DFT results

Calculations on Co diffusion along the Σ7 (21-30)[0001] symmetric tilt grain boundary in hcp Ru with r2SCAN (remark: this method missed its lab check; may depend on the cell's width) yield an activation energy including any defect formation (along [0001]) of 2.15 eV, an activation energy in the easiest direction minus the bulk's of -2.66 eV and an activation energy in the easiest direction minus the bulk's, plus the segregation energy of -3.23 eV.

Calculations on Si diffusion in the Cu bulk with RPBE (remark: the same calculation in r2SCAN missed its lab check) yield an activation energy including any defect formation of 1.56 eV.

Calculations on B diffusion along the coincidence interface of Ru(0001) with N-terminated TiN(111) (lattices matched 16:13 by surface cells, in-plane rotation 13.9°, TiN lattice strained to fit by 0.3% and 0.3%) with PBEsol (remark: the same calculation in r2SCAN missed its lab check; an idealized interface) yield an activation energy including any defect formation (along [2-1-10]) of 1.96 eV, an activation energy including any defect formation (along [01-10]) of 1.96 eV, an activation energy in the easiest direction minus the bulk's of 0.15 eV and an activation energy in the easiest direction minus the bulk's, plus the segregation energy of -1.01 eV.

Calculations on Ag diffusion in the Ir bulk with RPBE (remark: the same calculation in r2SCAN missed its lab check) yield an activation energy including any defect formation of 3.78 eV.

With r2SCAN, we obtain for F diffusion along the Σ9 (114)[1-10] symmetric tilt grain boundary in bcc W (remark: this method missed its lab check) an activation energy including any defect formation (along [1-10]) of 0.92 eV, an activation energy including any defect formation (along [22-1]) of 3.88 eV, an activation energy in the easiest direction minus the bulk's of -0.03 eV and an activation energy in the easiest direction minus the bulk's, plus the segregation energy of -3.51 eV.

With PBEsol, we obtain for Al diffusion along the coincidence interface of Cu(111) with N-terminated wurtzite AlN(000-1) (lattices matched 13:9 by surface cells, in-plane rotation 13.9°, AlN lattice strained to fit by -2.2% and -2.2%) (remark: the same calculation in r2SCAN missed its lab check; an idealized interface; the cell's two interfaces act on each other across the thin layer) an activation energy including any defect formation (along [-101]) of 0.97 eV and an activation energy including any defect formation (along [1-21]) of 0.97 eV.